Computed values

[PET-OMat-S (machine-learned potential)] Co6 Ge3 Si3 Ti1 in P3m1: polycrystalline transverse sound velocity = 3.933 km s⁻¹, Debye temperature ΘD from the average sound velocity = 562.1 K
[SevenNet-0 (machine-learned potential)] Ba1 Ga4 Sn1 in P3m1: polycrystalline transverse sound velocity = 0.923 km s⁻¹, Debye temperature ΘD from the average sound velocity = 106.9 K
[r2SCAN] Al3 Cu1 in Pm-3m: polycrystalline transverse sound velocity = 3.317 km s⁻¹, Debye temperature ΘD from the average sound velocity = 451.3 K
[GFN1-xTB (tight binding)] Ga3 In1 N4 in P-43m: polycrystalline transverse sound velocity = 2.809 km s⁻¹, Debye temperature ΘD from the average sound velocity = 389.0 K
[PBE] Bi2 Ga1 O6 Sc1 in R3: polycrystalline transverse sound velocity = 2.317 km s⁻¹, Debye temperature ΘD from the average sound velocity = 325.1 K
[PET-OMat-S (machine-learned potential)] HfTiV2O8 in P1: polycrystalline transverse sound velocity = 4.110 km s⁻¹, Debye temperature ΘD from the average sound velocity = 611.6 K
[PET-MAD-S 1.6 (machine-learned potential)] TaV2C3 in Immm: polycrystalline transverse sound velocity = 3.799 km s⁻¹, Debye temperature ΘD from the average sound velocity = 589.5 K
[PBE] Ge1 S1 Sn1 Te1 in Cm: polycrystalline transverse sound velocity = 1.907 km s⁻¹, Debye temperature ΘD from the average sound velocity = 209.3 K
[PET-OMAD-S (machine-learned potential)] Mg1 Se8 Y4 Zn1 in F-43m: polycrystalline transverse sound velocity = 2.004 km s⁻¹, Debye temperature ΘD from the average sound velocity = 224.2 K
[PET-OMat-S (machine-learned potential)] Hg2 S3 Te6 Zn7 in Cm: polycrystalline transverse sound velocity = 1.893 km s⁻¹, Debye temperature ΘD from the average sound velocity = 207.8 K